Simulation summary

bixbyite In2O3 in Ia-3, Li on In's site, C2-symmetric In site, charge -2, no free-carrier scattering, 1e20 defects/cm³; r²SCAN + T-matrix and Boltzmann transport (remark: this method missed its lab check on dopants that give free carriers; the defect's scattering is probably a little low; the change in the bonds probably reaches beyond the atoms calculated; rough, as an atom is too loosely held to be harmonic); reduction of the lattice thermal conductivity at 300 K: 19 %; added thermal resistivity at 300 K: 17 m K/kW
amorphous In-Ga-Zn-O (In:Ga:Zn = 4:2:3), O atom (neighbours In at 2.07 Å (which has 4 O), In at 2.08 Å (5 O), In at 2.10 Å (6 O); 3.32 Å from the defect) at an O vacancy (charge +1; the missing O was bonded to 3 In; nearest metals In at 2.1 Å, In at 2.1 Å, In at 2.5 Å, Zn at 2.9 Å and In at 3.3 Å); HSE06 on r²SCAN geometries (remark: not checked against measurements; a learned potential made the glass; it may ionize in a larger cell; this form is never the stable one in HSE06); isotropic ¹⁷O hyperfine coupling: -70.5 MHz; principal ¹⁷O hyperfine value (smallest in size): -60.0 MHz; principal ¹⁷O hyperfine value (middle in size): -60.4 MHz; principal ¹⁷O hyperfine value (largest in size): -91.0 MHz
gas-phase dissociative ionization e⁻ + HfCpH3 → HfH3⁺ + Cp + 2 e⁻; CCSD(T)//ωB97X-D3(BJ) (remark: not checked against measurements); thermochemical threshold energy at 0 K: 12.34 eV
reaction of F⁻ with the Ge(GeH3)2(OH)–H cluster model of Ge that breaks the Ge–H bond in water, 3 further explicit waters, etchant at 1 mol/L, direct path with no adduct; ωB97M-V/C-PCM//B3LYP-D4 (remark: this method missed its lab check); Gibbs energy of the reactant complex relative to the separated reactants (25 °C): 28.0 kJ/mol; Gibbs energy of the intermediate relative to the separated reactants (with the bond broken and a new group on the center, 25 °C): 140.1 kJ/mol; Gibbs energy of the second transition state relative to the separated reactants (H transfer, 25 °C): 142.4 kJ/mol; Gibbs energy of the product complex relative to the separated reactants (25 °C): 35.2 kJ/mol
hydrogen–chlorine neutral-atom pair in isolation, lowest electronic state found, relative to the separate atoms; scalar-relativistic PBE0 (remark: not checked against measurements); interaction energy (0.05 Å apart): 3523.4 eV; interaction energy (0.07 Å apart): 2260.2 eV; interaction energy (0.1 Å apart): 1353.9 eV; interaction energy (0.125 Å apart): 955.1 eV; interaction energy (0.15 Å apart): 706.3 eV; interaction energy (0.2 Å apart): 427.8 eV
Sn6/Ti(0001), lowest form found, unreacted with the surface; r²SCAN+rVV10 (remark: this method missed its lab check; the slab's magnetism may be an artefact); binding energy per atom against isolated adatoms (positive if bound): 0.11 eV; energy to detach one atom as an isolated adatom: 0.09 eV; binding energy per atom against free atoms (positive if bound): 4.42 eV; energy to split into adsorbed clusters of 4 and 2 atoms: -0.04 eV; energy to split into adsorbed clusters of 3 and 3 atoms: 0.04 eV
gas-phase dissociative electron attachment e⁻ + NiH(dmap) → Ni(dmap)⁻ + H, dmap: 1-dimethylamino-2-propoxo; r²SCAN-D4//ωB97X-D3(BJ) (remark: not checked against measurements; a ground state's spin is unsure); thermochemical threshold energy at 0 K: 2.51 eV
gaseous SH(OMe), name: hydrido(methoxo)sulfur; ωB97M-V without VV10//ωB97X-D3(BJ) (remark: not checked against measurements); mean static electronic polarizability: 6.15 Å³
interstitial Ba in fluorinated silica glass (SiOF) containing 7% F, Fermi level at mid-gap; HSE06 on r²SCAN geometries (remark: not checked against measurements; the glass is a bond-switching model); most stable charge state: 2 e
the gas-phase dissociation AlMe3(thf)⁺ → AlMe3 + THF⁺, thf: tetrahydrofuran; ωB97M-V//ωB97X-D3(BJ) (remark: not checked against measurements); dissociation energy at 0 K: 2.53 eV
clean (110)-oriented IrO2 surface, surface O atom (bonded to 3 Ir; 3.2 Å below the surface's top heavy atom; one of 6 alike); RPBE ΔSCF on r²SCAN+rVV10 geometries (remark: its lab check passed, but had no case like this; the thin slab distorts); core-level O 1s binding energy (from the Fermi level, calibrated to one measured line): 530.76 eV; core-level O 1s binding-energy shift (relative to the substrate's own line): 0.45 eV
initially bare β-Si3N4(10-10), after replacing 1.5 N per nm² by 3 F each, 1.32 nm² cell; r²SCAN+rVV10 (remark: a rebuilt layer, which a real surface needn't reach); number of broken back bonds in the cell: 3
gas-phase dissociative ionization e⁻ + GaMe2(NMe3) → GaMe2⁺ + NMe3 + 2 e⁻; PBE0-D3(BJ)//ωB97X-D3(BJ) (remark: not checked against measurements); thermochemical threshold energy at 0 K: 6.62 eV
Al in Fm-3m, (553) surface, unreconstructed, vicinal to (111); PBEsol (remark: not checked against measurements); work function: 4.1 eV [lab value: Al (Fm-3m): work function = 4.17 eV (measured in UHV)]
oxygen-deficient ZrO2 in the antipolar Pbca phase, with 6.25% of oxygen sites empty and no charge compensation, stress-free, Zr32O60 cell; r²SCAN+rVV10 (remark: not checked against measurements); shortest edge of the pseudocubic cell: 5.037 Å; middle edge of the pseudocubic cell: 5.040 Å; longest edge of the pseudocubic cell: 5.261 Å
3C polytype of SiC (F-43m) in which tellurium substitutes for 0.926% of the carbon atoms (4.5×10²⁰ dopants per cm³), periodic array of neutral dopants, at the undoped r2SCAN lattice, no spin-orbit coupling; TASK on r²SCAN geometries (remark: the same calculation in HSE06 missed its lab check); calculated change in the band gap on doping (between the host-like band edges): -0.116 eV
amorphous In-Ga-Zn-O (In:Ga:Zn = 2:1:1), O atom (bonded to 1 In, 1 Ga and 2 Zn at 1.81 to 2.55 Å), defect-free, quenched sample 5; r²SCAN with semicore states (remark: such values missed their lab check; a learned potential made the glass); quadrupole coupling C_Q of ¹⁷O: -4.60 MHz
freestanding (110)-oriented ZrO2 thin film 8 cation layers thick, cut from the ferroelectric orthorhombic Pca2_1 phase, polar axis c, with 1 × (3 O replaced by 2 N) on each face per 37 Å² cell; r²SCAN+rVV10 (remark: not checked against measurements); mean bond length of N bound to 4 cations (inside the film): 2.17 Å; mean Bader charge of N bound to 4 cations (inside the film): -1.71 e
substitutional I on one Si site 3.1 Å below the Si-terminated PtSi(011) surface, axes b < a < c; BEEF-vdW on rescaled rev-vdW-DF2 geometries (remark: the same calculation in rev-vdW-DF2 missed its lab check on pure metals); substitution energy (I taken from gaseous HI minus ½ H2, Si returned to solid Si): 3.71 eV; segregation energy (from the like site 5.1 Å deep, negative if this site is favored): 0.08 eV
formation of the V(NH2)3⁺/O⁻ ion pair in electron collisions with free VO(NH2)3 molecules; r²SCAN-D4//ωB97X-D3(BJ) (remark: not checked against measurements); thermochemical threshold energy at 0 K: 11.93 eV
non-crystalline Ta2O5 with 4.7 surface OH groups per square nanometer, reaction Ru(tmm)(CO)3 → Ru(tmm)(CO)2* + CO (Ru(tmm)(CO)3 = tricarbonyl(trimethylenemethane)ruthenium) at a full inhibitor layer of aniline (bound by aniline + OH* → C6H6N* + H2O; 3.9 per nm²), 1.27 nm² cell; rev-vdW-DF2//r²SCAN+rVV10 (remark: not checked against measurements; from a constrained structure, not a true saddle; one patch of a glass that a learned potential made; the slab has a lower form); transition-state energy (relative to the separated reactants): 3.81 eV; activation barrier (from the adsorbed state): 4.27 eV; shift of the transition-state energy by the inhibitor (inhibited less uninhibited surface, each at its best site): 2.93 eV
otherwise H-passivated (110) surface of Ge, band of the symmetric C-H stretch of CH3 bonded to Si (one mode per cell) at the reacting site after the step SiH3CH3(g) → SiH2CH3* + H* (at two bonded surface atoms (bare Ge and bare Ge)), 1.4 nm² cell; r²SCAN+rVV10 (remark: the product may have lower forms); harmonic wavenumber: 3017 cm-1; anharmonic wavenumber (Morse estimate): 2889 cm-1; harmonic wavenumber with D in place of H: 2165 cm-1
N-for-O substitution in amorphous Ga-Zn oxide with 1 Ga to every 1 Zn, at an O site originally bonded to Ga at 1.92 Å, Ga at 1.96 Å, Zn at 2.00 Å, Zn at 2.21 Å, Fermi level at the conduction band minimum, against ½N2 and ½O2; DD-PBE0 (remark: a learned potential made the glass; not checked against measurements, and a related check on crystals missed; one site in one model); formation energy (charge +1): 7.43 eV; formation energy (charge -1): 2.65 eV
amorphous phase of InGaZnO4 (3 K/ps quench), O atom (bonded to 2 In, 1 Ga and 1 Zn; 3.13 Å from the defect) at an O vacancy (charge +2; the missing O was bonded to 2 Ga and 2 Zn; nearest metals Ga at 2.1 Å, Zn at 2.2 Å, Zn at 2.3 Å, Ga at 2.3 Å and In at 3.4 Å); r2SCAN (remark: not checked against measurements; a learned potential made the glass; without the cell's charged background, about 0.2 eV higher per unit of positive charge; with the core hole its sign may differ); initial-state O 1s binding-energy shift (relative to its element's mean in the defect-free film): 0.77 eV; initial-state O 1s binding-energy shift (relative to the same atom without the defect): 0.46 eV
aqueous cleavage of the Si-C bond of Si(OH)3-CH2NH2 (a cluster model of a low-k film, as made or after a plasma) by HF2⁻, 3 further explicit waters, etchant at 1 mol/L, associative path; LC-ωPBE-D3(BJ)/SMD//B3LYP-D4 (remark: this method missed its lab check; the change with temperature is unreliable; B3LYP-D4 and ωB97M-V disagree, so the saddle may be misplaced); log10 of the Eyring rate per bond in s⁻¹ (80 °C, 1 mol/L of etchant): -4.9
clean Ru(0001) surface, reaction Ta(NtBu)(NMe2)3 → Ta(NtBu)(NMe2)2* + NMe2* (Ta(NtBu)(NMe2)3 = (tert-butylimido)tris(dimethylamido)tantalum) at a full inhibitor layer of (dimethylamino)trimethylsilane (bound by SiMe3(NMe2) → SiC5H14N* + ½ H2; 1.9 per nm²), less one molecule per cell,, 1.57 nm² cell; optB88-vdW//r²SCAN+rVV10 (remark: not checked against measurements; an unconfirmed saddle); transition-state energy (relative to the separated reactants): -1.75 eV; activation barrier (from the adsorbed state): 0.19 eV; shift of the transition-state energy by the inhibitor (inhibited less uninhibited surface, each at its best site): 1.18 eV
metal-to-metal interface of fcc Ir(111) with an interfacial H dose of 12.1 × 10¹⁴ at/cm², listed from the bottom up, close-packed rows parallel, the two leads aligned; LAK + Landauer transport (remark: the same calculation in r2SCAN missed its lab check on sharp joins of pure metals; an idealized interface); specific resistance: 0.300 fΩ m²; mean electron reflection probability: 35.8 %; Landauer conductance per area: 1.194 ×10¹⁵ S/m²
scandium–hafnium neutral-atom pair in isolation, lowest electronic state found, head-on collision, by centre-of-mass energy; scalar-relativistic PBE0 (remark: not checked against measurements; lacks spin-orbit coupling, which matters here); distance of closest approach (at 1 eV): 1.869 Å; distance of closest approach (at 3 eV): 1.753 Å; distance of closest approach (at 10 eV): 1.558 Å; distance of closest approach (at 30 eV): 1.335 Å; distance of closest approach (at 100 eV): 1.065 Å
fcc Cu Σ9 (221)[1-10] symmetrical tilt grain boundary with Ti impurity, one solute atom per 0.77 nm²; RPBE (remark: only its sign in r2SCAN was checked against measurements); Rice-Wang change in the work of separation per solute atom (negative if embrittling) (solute at its most stable site on either fracture surface): -0.08 eV
thermal ALD of RuSi on Ru/Si-terminated CsCl-type RuSi(110) from Ru(acac)2(CO)2, then SiH2Cl2, doses: 10 Pa for 2 s then 100 Pa for 10 s, with 5 s purges, acac: acetylacetonate; a mean-field microkinetic model on optB88-vdW//rev-vdW-DF2 (worse than guessing on published processes) (remark: this model missed its lab check; the model has no sink for the precursor's carbon, so any that stays limits growth; some by-products' volatility is assumed; saturation is unsure, as dense layers rebuild the surface; no growth of RuSi, with solid SiO2 favoured; that may be false, as this functional puts deposition too far uphill); net Ru growth per cycle (300 °C): 0.00 atoms/nm²; net Si growth per cycle (300 °C): 0.00 atoms/nm²; net Ru growth per cycle (400 °C): 0.00 atoms/nm²; net Si growth per cycle (400 °C): 0.00 atoms/nm²
gaseous Pd(O2CH), name: (formato)palladium; ωB97X-D3(BJ); Hirshfeld charge on the Pd atom: 0.51 e; Hirshfeld charge on the formato ligand: -0.51 e; Hirshfeld spin population on the Pd atom: 0.82; Hirshfeld spin population on the formato ligand: 0.18
gaseous SiMe(CF3), name: methyl(trifluoromethyl)silicon; ωB97M-V//ωB97X-D3(BJ); root-mean-square radius of the orbital emptied by vertical ionization: 1.7 Å